Computed values

DFT (r2SCAN) run on GaBP2 in P-4m2 finished: length of lattice vector a = 3.488 Å, unit cell dimension c = 5.144 Å
r2SCAN+D3(BJ) run on Pt1 Se3 Te1 V1 in No. 6 finished: length of lattice vector a = 5.998 Å, length of lattice vector b = 3.679 Å, unit cell dimension c = 6.047 Å, density ρ = 7.605 g/cm^3, average nearest-neighbor distance ⟨d_NN⟩ = 2.482 Å, angle β between the conventional lattice vectors a and c = 92.47 deg
r2SCAN+rVV10 run on Br6 Ge1 Pb2 in No. 162 finished: length of lattice vector a = 7.372 Å, unit cell dimension c = 6.363 Å
DFT (r2SCAN) run on ScAl2CNO in R-3m, As substituting for O, 1 in 8 finished: length of lattice vector a = 3.220 Å, unit cell dimension c = 46.08 Å, mean shortest interatomic distance from the doping site = 2.272 Å, per-atom volume change ΔV/V_0 = 3.346 %
DFT (r2SCAN) run on Ba2RuIrGa6 in Fm-3m finished: length of lattice vector a = 9.675 Å
DFT (r2SCAN) run on TiIrSi in Pnma, Hf substituting for Ti, 12.5% Hf finished: length of lattice vector a = 6.296 Å, length of lattice vector b = 3.867 Å, unit cell dimension c = 7.229 Å, average distance from the dopant site to its 11 nearest neighbors = 2.842 Å, per-atom volume change ΔV/V_0 = 1.112 %
DFT (r2SCAN) run on Co2 Y2 Zr1 in No. 71 finished: length of lattice vector a = 3.773 Å, length of lattice vector b = 5.753 Å, unit cell dimension c = 9.400 Å, density ρ = 6.297 g/cm^3, average nearest-neighbor distance ⟨d_NN⟩ = 2.580 Å, closest atom–atom distance = 2.268 Å
DFT (r2SCAN) run on PbO2 in Pnma, Nb substituting for Pb, 25% Nb finished: length of lattice vector a = 8.017 Å, length of lattice vector b = 3.559 Å, unit cell dimension c = 5.713 Å, average distance from the dopant site to its 7 nearest neighbors = 2.117 Å, per-atom volume change ΔV/V_0 = 1.258 %
DFT (r2SCAN) run on B2 C2 Hf1 Sr1 in No. 164 finished: length of lattice vector a = 2.965 Å, unit cell dimension c = 8.202 Å, density ρ = 8.292 g/cm^3, average nearest-neighbor distance ⟨d_NN⟩ = 2.028 Å, closest atom–atom distance = 1.712 Å
DFT (PBEsol) run on C6 Ge5 Si3 in No. 8, bismuth on the germanium site (site 4 of 5), site fraction 1/15 finished: length of lattice vector a = 5.585 Å, length of lattice vector b = 3.224 Å, unit cell dimension c = 20.10 Å, average distance from the dopant site to its 3 nearest neighbors = 2.243 Å, per-atom volume change ΔV/V_0 = 2.246 %
DFT (r2SCAN) run on Cd1 Pb4 S5 in No. 71 finished: length of lattice vector a = 4.116 Å, length of lattice vector b = 5.929 Å, unit cell dimension c = 20.81 Å, density ρ = 7.203 g/cm^3, average nearest-neighbor distance ⟨d_NN⟩ = 2.852 Å, closest atom–atom distance = 2.746 Å
DFT (r2SCAN) run on H5 K3 Pd1 in No. 127, silver on the potassium site (10-fold site), site fraction 1/12 finished: length of lattice vector a = 7.458 Å, unit cell dimension c = 5.543 Å, average distance from the dopant site to its 10 nearest neighbors = 3.216 Å, per-atom volume change ΔV/V_0 = -1.234 %
DFT (r2SCAN) run on Mo4 Nb3 W1 in No. 123 finished: length of lattice vector a = 3.201 Å, unit cell dimension c = 12.84 Å
DFT (r2SCAN) run on Mg2Cd3ZnS6 in P3m1 finished: length of lattice vector a = 4.050 Å, unit cell dimension c = 19.85 Å
DFT (PBEsol) run on Ca2 O6 Te1 Zn1 in No. 146, scandium on the calcium site (site 1 of 2), site fraction 1/6 finished: length of lattice vector a = 5.503 Å, unit cell dimension c = 13.90 Å, average distance from the dopant site to its 6 nearest neighbors = 2.155 Å, per-atom volume change ΔV/V_0 = 1.738 %
hybrid DFT (HSE06) run on scheelite LuVO4 finished: length of lattice vector a = 4.970 Å, unit cell dimension c = 11.05 Å
DFT (PBEsol) run on C1 Te1 Y3 in No. 63 finished: length of lattice vector a = 3.815 Å, length of lattice vector b = 12.30 Å, unit cell dimension c = 9.625 Å
DFT (r2SCAN) run on AuCu5Sn6 in P-31m finished: length of lattice vector a = 7.235 Å, unit cell dimension c = 5.122 Å, density ρ = 8.774 g/cm^3, average nearest-neighbor distance ⟨d_NN⟩ = 2.621 Å, closest atom–atom distance = 2.561 Å
DFT (r2SCAN) run on Ru1 Zn6 in No. 225 finished: length of lattice vector a = 7.469 Å
DFT (r2SCAN) run on Cd1 In2 O4 in No. 141, niobium on the cadmium site, site fraction 1/4 finished: length of lattice vector a = 6.590 Å, unit cell dimension c = 9.337 Å, average distance from the dopant site to its 4 nearest neighbors = 1.887 Å, per-atom volume change ΔV/V_0 = 3.292 %
hybrid DFT (HSE06) run on O4 V1 Zr1 in No. 12 finished: length of lattice vector a = 12.72 Å, length of lattice vector b = 3.859 Å, unit cell dimension c = 6.665 Å, angle β between the conventional lattice vectors a and c = 107.2 deg
DFT (r2SCAN) run on Ga2 S2 Se1 in No. 109, tin on the gallium site, site fraction 1/12 finished: length of lattice vector a = 6.933 Å, unit cell dimension c = 10.61 Å, average distance from the dopant site to its 4 nearest neighbors = 2.624 Å, per-atom volume change ΔV/V_0 = 2.075 %
DFT (PBEsol) run on B1 HfC finished: length of lattice vector a = 4.607 Å; vs measured: a = 4.646 Å (NaCl type)
DFT (r2SCAN) run on Ir3 Si5 Y2 in No. 15, zinc on the silicon site (site 3 of 3), site fraction 1/20 finished: length of lattice vector a = 12.92 Å, length of lattice vector b = 9.904 Å, unit cell dimension c = 5.763 Å, average distance from the dopant site to its 5 nearest neighbors = 2.558 Å, per-atom volume change ΔV/V_0 = 0.094 %